DFT results

Cd2Si2P3Sb (space group C2) by DFT-PBEsol -> lowest zone-centre optic mode frequency (negative when imaginary) 52.63 1/cm
ordered Ta0.5Nb0.5WC (space group P3m1, trigonal) by DFT-PBEsol -> lowest zone-centre optic mode frequency (negative when imaginary) 76.26 1/cm, 300 K lattice-scattering resistivity in the basal plane 11.86 micro-ohm cm, c-axis ρe-ph at room temperature 9.330 micro-ohm cm, electron-phonon coupling constant λ 0.326, mean free path le of conduction electrons at room temperature 10.42 nm
InTlNa2Br4 (space group P2/m, monoclinic) by MACE-MPA-0 (machine-learned potential) -> lowest zone-centre optic mode frequency (negative when imaginary) 27.43 1/cm
Rh3Zr2Y (space group P4/mmm, tetragonal) by PET-OMat-S (machine-learned potential) -> lowest zone-centre optic mode frequency (negative when imaginary) 55.54 1/cm
gallium (space group R-3m, rhombohedral), external pressure of 3 GPa by PET-OMat-S (machine-learned potential) -> lowest zone-centre optic mode frequency (negative when imaginary) 51.30 1/cm
LuSbBr6 (space group C2) by r2SCAN+D3(BJ) -> lowest zone-centre optic mode frequency (negative when imaginary) 36.71 1/cm
BiAuSrBa (space group F-43m, cubic) by DFT (LDA) -> lowest zone-centre optic mode frequency (negative when imaginary) 37.61 1/cm
CuAuSrGe2 (space group I-4m2, tetragonal) by PET-OMat-S (machine-learned potential) -> lowest zone-centre optic mode frequency (negative when imaginary) 24.38 1/cm
InCu2Pd (space group P4/mmm, tetragonal) by DFT-PBEsol -> lowest zone-centre optic mode frequency (negative when imaginary) 116.5 1/cm
Hg3Pt2Sr (space group P6/mmm, hexagonal), applied [0001]–[11-20] shear of +2.25% by DFT-PBEsol -> lowest zone-centre optic mode frequency (negative when imaginary) 20.17 1/cm
LiMg2NTe (space group P4/mmm) by PET-OMAD-S (machine-learned potential) -> lowest zone-centre optic mode frequency (negative when imaginary) 141.1 1/cm, direction-averaged lattice contribution to the thermal conductivity at room temperature 5.729 W/m-K, κL (⊥ c, 300 K) 6.600 W/m-K, lattice thermal conductivity in the c direction at room temperature 3.988 W/m-K, direction-averaged lattice contribution to the thermal conductivity at room temperature with every element isotopically pure 5.964 W/m-K
SrMn2F6 (space group P-31m) by DFT-HSE06 -> lowest zone-centre optic mode frequency (negative when imaginary) 94.99 1/cm
Mn2B2Si (space group Cmmm, orthorhombic) by DFT (LDA) -> lowest zone-centre optic mode frequency (negative when imaginary) 189.8 1/cm
Sn2Co2Sr (space group I4/mmm, tetragonal) by DFT-r2SCAN -> lowest zone-centre optic mode frequency (negative when imaginary) 89.82 1/cm
Ga3ZnPt4Ge4 (space group P-43m, cubic) by DFT-PBEsol -> lowest zone-centre optic mode frequency (negative when imaginary) 72.54 1/cm
SnRh2Ba (space group R-3m, rhombohedral), uniaxially strained by +1.5% along [0001] by PET-OMAD-S (machine-learned potential) -> lowest zone-centre optic mode frequency (negative when imaginary) 62.19 1/cm
ZnCdMgS3 (space group R3m, rhombohedral), uniaxially strained by +1% along [11-20] by DFT-PBEsol -> lowest zone-centre optic mode frequency (negative when imaginary) 43.55 1/cm, orientationally averaged electronic relative permittivity εr,∞ 5.422, n∞ (orientational average) 2.329
InMgNO (space group Pmc21, orthorhombic) by MACE-MPA-0 (machine-learned potential) -> lowest zone-centre optic mode frequency (negative when imaginary) 63.24 1/cm
ordered ZnS0.2Se0.8 (space group R3m, rhombohedral) by PET-OMat-S (machine-learned potential) -> lowest zone-centre optic mode frequency (negative when imaginary) 38.00 1/cm
SnMg4S3Se2 (space group Imm2, orthorhombic) by DFT-PBEsol -> lowest zone-centre optic mode frequency (negative when imaginary) 69.55 1/cm
HgLaScCd (space group F-43m) by HSE03 -> lowest zone-centre optic mode frequency (negative when imaginary) 65.03 1/cm
ordered Nb0.75Ta0.25Mo (space group P4/mmm, tetragonal) by HISS -> lowest zone-centre optic mode frequency (negative when imaginary) 46.35 1/cm
ZnZrMg (space group P4/nmm, tetragonal), (001) biaxial strain, ε = +1.2% by DFT-r2SCAN -> lowest zone-centre optic mode frequency (negative when imaginary) 78.11 1/cm
MgLa (space group Cmcm, orthorhombic), in the LaIn lattice by DFT-PBEsol -> lowest zone-centre optic mode frequency (negative when imaginary) 43.43 1/cm